Simulation summary

Compound & Case & Functional & Remark & Kinetic isotope effect on the reverse rate, hydrogen over deuterium (at 125 °C) & Kinetic isotope effect on the reverse rate, hydrogen over deuterium (at 400 °C) \\
\hline
regular network Zn-O bond near the interface of a-InGa3Zn2O8 with an a-HfO2 overlayer & 0.2 Å into the amorphous InGa3Zn2O8 from interface 2, total charge 0, reaction: Zn-O + H2 → Zn-H + H-O & r2SCAN + harmonic transition-state theory & one path at one site in one model; only H's modes are counted; no tunnelling; not checked against measurements & 2.8 & 2.0 \\
SiO2 on Si0.75Ge0.25(110) strained to Si & Si dangling bond (backed by three Si, a centre of the Pb family) near the interface, 0.7 Å into the Si0.75Ge0.25 from interface 2, total charge +1, reaction: Si-H → bare Si + H in a nearby bond & r2SCAN + harmonic transition-state theory & one path at one site in one model; an end point may not be fully relaxed; only H's modes are counted; no tunnelling; the same calculation in HSE06 missed its lab check & 2.0 & 1.7 \\
regular O site near the interface between amorphous In3GaZn2O8 and amorphous HfO2 on top of it & 3.9 Å into the amorphous In3GaZn2O8 from interface 2, total charge +1, reaction: O-H → H on another O, sought towards the channel's middle & r2SCAN + harmonic transition-state theory & one path at one site in one model; the products have a lower arrangement; only H's modes are counted; no tunnelling; not checked against measurements & 3.8 & 2.3 \\
oxygen vacancy near the a-SiO2/a-InGaZnO4 interface (model 2) & 6.4 Å into the amorphous InGaZnO4 from interface 2, total charge 0, reaction: the O vacancy + H2 → 2 H on its cations & r2SCAN + harmonic transition-state theory & one path at one site in one model; only H's modes are counted; no tunnelling; not checked against measurements & 2.6 & 1.8 \\
normal C-C bond near the interface between SiO2 and the polar faces of 4H-SiC (model 4) & 1.1 Å into the 4H-SiC from interface 1, the Si face, (0001), of 4H-SiC against SiO2, total charge +1, reaction: among the atoms of C-H-C, a step that breaks C-H and forms C-C and O-H & r2SCAN + harmonic transition-state theory & one path at one site in one model; a more direct path may be much lower; the products have a lower arrangement; only H's modes are counted; no tunnelling; not checked against measurements & 3.7 & 2.2 \\
a Ge dangling bond (backed by two Ge and one Si) near the interface of SiO2 on relaxed Si0.25Ge0.75(001) & 0.5 Å into the Si0.25Ge0.75 from interface 2, total charge 0, reaction: Ge• + H2 → Ge-H + H & r2SCAN + harmonic transition-state theory & one path at one site in one model; the released atom ends up bonded, not free; only H's modes are counted, with one too many at the saddle; no tunnelling; the same calculation in HSE06 missed its lab check & 2.0 & 1.4 \\
V_N near the interfaces of Si3N4 on polar-terminated GaN & 1.2 Å into the amorphous Si3N4 from interface 1, the Ga face, (0001), of GaN against Si3N4, total charge +2, reaction: H in the N vacancy → the vacancy + H on a nearby anion & r2SCAN + harmonic transition-state theory & one path at one site in one model; a higher saddle may be missing; more than one step, with one saddle converged; the products have a lower arrangement; only H's modes are counted, with one too many at the saddle; no tunnelling; not checked against measurements & 1.2 & 1.1 \\
regular O site near the interface between amorphous InGa3Zn2O8 and amorphous Al2O3 on top of it & 0.4 Å into the amorphous Al2O3 from interface 2, total charge +1, reaction: O-H → H on another O, sought towards the channel's middle & r2SCAN + harmonic transition-state theory & one path at one site in one model; only H's modes are counted, with one too many at the saddle; no tunnelling; not checked against measurements & 2.3 & 1.6 \\